DFT results

triclinic NOB₃F₁₀ (P1) by HSE06 hybrid DFT → calculated band gap 5.28 eV